DFT results

ScHf2Zn3 in P4/mmm was studied in r2SCAN, where its CIELAB lightness L* equals 79, its colour parameter a* equals -1, its CIE b* equals 2 and its colour coordinate C* (CIELAB) equals 2.
BaErCuTe2Se in Cmcm, no. 63 was studied in r2SCAN+rVV10, where its distance between the nearest copper and selenium atoms equals 2.53 Å, its distance between the nearest copper and tellurium atoms equals 2.61 Å, its distance between the nearest erbium and selenium atoms equals 2.84 Å and its distance between the nearest barium and selenium atoms equals 3.29 Å.
Within r2SCAN, manganese iron gold nitride (MnFe2AuN) in P4/mmm, no. 123 is found to have a magnitude of the spin contribution to the manganese magnetic moment in the presence of SOC of 3.26 μ_B, a magnitude of the spin contribution to the iron magnetic moment in the presence of SOC of 2.58 μ_B and a net spin moment μS from a spin-orbit calculation of 9.06 μB per formula unit.
Within r2SCAN, Fe3Pd12Ag intermetallic in P4/mmm, no. 123 is found to have an EFG tensor eigenvalue Vzz for Ag of 1.43 ×10²¹ V/m² and an asymmetry parameter η of the Ag EFG tensor of 0.00.
Within r2SCAN+rVV10, Cs3CeAc3S8 in R-3m is found to have an average Bader volume of Cs of 38.9 Å3, an average Bader volume of Ce of 18.9 Å3, an average Bader volume of Ac of 25.6 Å3 and an average Bader volume of S of 36.5 Å3.
lanthanum aluminum oxide (La4Al6O15) in C2/c, no. 15 was studied in r2SCAN, where its hole eff. mass (6° from [10−1]) equals 7.5 m_e and its hole eff. mass (21° from [101]) equals 13 m_e.
RbMnBr3 in P63/mmc was studied in r2SCAN+U+rVV10, where its average spin moment per Mn atom including induced moments equals 5 μ_B.
Within r2SCAN, CuZn2MnS4 in I-42m is found to have a worst-axis ρ0λ of 52.1 ×10⁻¹⁶ Ω m² and a spin polarization of the current of 100 %.
pyrostilpnite (silver thioantimonite) was studied in r2SCAN, where its rigidity modulus equals 10.3 GPa, its elastic modulus equals 27.6 GPa, its Poisson ratio (ν) equals 0.34, its calculated density equals 5.78 g/cm^3, its hydrostatic bulk modulus equals 29.2 GPa and its elastic anisotropy (universal index) equals 0.57. Measurements on it find a density of 5.94 g/cm³ (pyrostilpnite).
Within r2SCAN, Fe4CoIrSi2 in P-4m2 is found to have a logarithmic volume derivative of the magnetic moment of 0.97 and a hydrostatic bulk modulus of 226 GPa.
Cm in Fm-3m, no. 225 was studied in r2SCAN, where its reflectivity (450 nm) equals 56 %, its reflectivity (550 nm) equals 61 %, its reflectivity (633 nm) equals 63 % and its reflectivity (650 nm) equals 64 %.
Within r2SCAN, Na6Pb3P4S16 in R3m, no. 160 is found to have an E_hull of 0.0 meV atom⁻¹, a cohesive energy of 3.45 eV atom⁻¹, a calculated density of 3.41 g/cm^3 and a formation energy E_f calculated with spin–orbit coupling (SOC) of -0.815 eV atom⁻¹. In experiments on Na6Pb3P4S16 (β (cubic)), the density is 3.584 g/cm³ (173 K, from X-ray cell).
Within r2SCAN+U+rVV10, CoAuF6 in P-1 is found to have a ΔEf of -1.61 eV atom⁻¹.
Within r2SCAN, BaPdGaSn in R3m is found to have a mean atoms-in-molecules (AIM) charge on Ba of 1.22 e, a mean atoms-in-molecules (AIM) charge on Pd of -0.90 e, a mean atoms-in-molecules (AIM) charge on Ga of -0.10 e and a mean atoms-in-molecules (AIM) charge on Sn of -0.22 e.
hafnium phosphide (Hf3P2) in Pnma, no. 62 was studied in r2SCAN, where its rigidity modulus equals 86.0 GPa, its elastic modulus equals 219 GPa, its Poisson ratio (ν) equals 0.27, its calculated density equals 11.1 g/cm^3, its hydrostatic bulk modulus equals 159 GPa and its elastic anisotropy (universal index) equals 0.37. In experiments on Hf3P2 (Pnma), the density is 11.1 g/cm³ (X-ray).
Within HSE06, potassium gadolinium copper sulfide (KGd2CuS4) in Cmcm, no. 63 is found to have a theoretical band gap of 1.92 eV.
Within r2SCAN, ZnGeF6 in Fm-3m is found to have a rigidity modulus of 39.3 GPa, an elastic modulus of 104 GPa, a Poisson ratio (ν) of 0.33, a calculated density of 3.80 g/cm^3, a hydrostatic bulk modulus of 99.8 GPa and an elastic anisotropy (universal index) of 2.2.
Within r2SCAN, Sc8MnAl2 intermetallic in Immm, no. 71 is found to have a ΔEf of -0.15 eV atom⁻¹.
Within r2SCAN+rVV10, TcC4H6S4 in C2/m is found to have a rigidity modulus of 6.1 GPa, an elastic modulus of 16.0 GPa, a Poisson ratio (ν) of 0.31, a calculated density of 2.41 g/cm^3, a hydrostatic bulk modulus of 13.3 GPa and an elastic anisotropy (universal index) of 2.4.
SrPt4Ga2Al in R-3m was studied in r2SCAN, where its 11 component of the elastic stiffness tensor in Voigt notation equals 206 GPa, its 12 component of the elastic stiffness tensor in Voigt notation equals 120 GPa, its 13 component of the elastic stiffness tensor in Voigt notation equals 71.8 GPa, its 33 component of the elastic stiffness tensor in Voigt notation equals 114 GPa, its 44 component of the elastic stiffness tensor in Voigt notation equals 39.1 GPa and its 14 component of the elastic stiffness tensor in Voigt notation equals 0.8 GPa.
Within r2SCAN, K2ScF5 in C2/m is found to have a volume of 15.7 A^3/atom.
calcium nickel silicide (Ca7Ni4Si13) in P4/m, no. 83 was studied in r2SCAN, where its absorptive part ε2 of the interband dielectric function averaged from 800 to 2500 nm equals 30.
Ti5ON4 in Immm, no. 71 was studied in r2SCAN, where its Ti-3d N(EF) per eV per Ti atom equals 0.87, its O-2p N(EF) per eV per O atom equals 0.12 and its N-2p N(EF) per eV per N atom equals 0.11.
silver gold antimonide (AgAu5Sb6) in C2/m, no. 12 was studied in r2SCAN, where its mean atoms-in-molecules (AIM) charge on Ag equals -0.08 e, its mean atoms-in-molecules (AIM) charge on Au equals -0.57 e and its mean atoms-in-molecules (AIM) charge on Sb equals 0.49 e.